First-principles data

Bi₂InSbTe₆, ultrathin sheet by r²SCAN (remark: doubtful) -> conduction band minimum below the vacuum level 4.7 eV
monoclinic ordered BiSbSe₀.₅Te₂.₅ (Cm, monoclinic), ultrathin sheet, 1 layer thick by PBE+D3(BJ) (remark: doubtful) -> conduction band minimum below the vacuum level 4.3 eV
rhombohedral ordered Mo₀.₂₅W₀.₇₅S₂ (R3m, rhombohedral), ultrathin sheet, 1 layer thick by PBE0@PBE -> conduction band minimum below the vacuum level 3.3 eV
trigonal CsInI₂(10-10) surface (P-3m1, trigonal), slab thickness = 13.4 Å by GGA-PBEsol -> conduction band minimum below the vacuum level 2.8 eV
zinc-blende GaN (F-43m), (110) surface, 9.7 Å film by GGA-PBE -> conduction band minimum below the vacuum level 4.3 eV [experiment: GaN (P63mc): electron affinity = 4 eV]
MgO (Fm-3m), (110) surface, 6.0 Å film by GGA-PBE -> conduction band minimum below the vacuum level 2.8 eV [experiment: MgO (rocksalt, Fm-3m): electron affinity = 0.85 eV (300 K)]
monoclinic ordered SnSe₀.₇₅S₁.₂₅ (Cm, monoclinic), ultrathin sheet, N = 2 layers by PBE+D3(BJ) (remark: doubtful) -> conduction band minimum below the vacuum level 5.4 eV
monoclinic zinc metastannate(100) surface (C2/m, monoclinic), slab thickness = 6.3 Å by GGA-PBE -> conduction band minimum below the vacuum level 5.6 eV
α-cristobalite silica(001) surface, slab thickness = 7.1 Å by GGA-PBE -> conduction band minimum below the vacuum level 4.6 eV [experiment: SiO2 (phase not stated): electron affinity = 0.9 eV]
tetragonal zirconia(100) surface (P4₂/nmc, tetragonal), slab thickness = 12.7 Å by revTPSS -> conduction band minimum below the vacuum level 2.1 eV [experiment: ZrO2 (phase not stated): electron affinity = 2.07 eV]
trigonal In₂GaAs₂Sb(11-20) surface (P3m1, trigonal), slab thickness = 6.6 Å by LDA -> conduction band minimum below the vacuum level 4.6 eV
karrooite (magnesium dititanate) (Cmcm, orthorhombic), (001) face, slab thickness = 10.0 Å by GGA-PBE -> conduction band minimum below the vacuum level 3.8 eV
monoclinic ordered Mg₀.₅Zn₀.₅Cl₂ (P2/m, monoclinic), ultrathin sheet, N = 2 layers by r2SCAN+D3(BJ) -> conduction band minimum below the vacuum level 3.1 eV
monoclinic GaB₂N₂As(010) surface (Cm, monoclinic), slab thickness = 7.5 Å by LDA -> conduction band minimum below the vacuum level 4.3 eV
InSb₃Se₃Te₃, ultrathin sheet by PBE+D3 (remark: doubtful) -> conduction band minimum below the vacuum level 4.8 eV
monoclinic LiAsSe₂(110) surface (C2/m, monoclinic), slab thickness = 5.4 Å by GGA-PBEsol -> conduction band minimum below the vacuum level 4.8 eV
tetragonal germanium dioxide(001) surface, slab thickness = 5.8 Å by HSE06@PBE -> conduction band minimum below the vacuum level 5.5 eV
orthorhombic Ge₂NCl (Pmn2₁, orthorhombic), ultrathin sheet, N = 2 layers by LDA -> conduction band minimum below the vacuum level 4.9 eV
cotunnite-type CaH2 (Pnma), (010) surface, 8.8 Å film by HSE06@PBE -> conduction band minimum below the vacuum level 0.9 eV
NbN (I41md), (110) surface, 7.2 Å film by TPSS -> conduction band minimum below the vacuum level 2.5 eV
MgSiN2 (P3m1), (11-20) surface, 9.3 Å film by r²SCAN -> conduction band minimum below the vacuum level 2.8 eV
monoclinic ordered In₀.₂₅Ga₀.₂₅Al₀.₅N(010) surface (Cm, monoclinic), slab thickness = 8.1 Å by LAK -> conduction band minimum below the vacuum level 3.7 eV
rhombohedral Ge₃C(11-20) surface (R3m, rhombohedral), slab thickness = 7.2 Å by r²SCAN -> conduction band minimum below the vacuum level 4.4 eV
orthorhombic ordered Ga₀.₈Al₀.₂As(100) surface (Imm2, orthorhombic), slab thickness = 8.1 Å by GGA-PBEsol -> conduction band minimum below the vacuum level 4.1 eV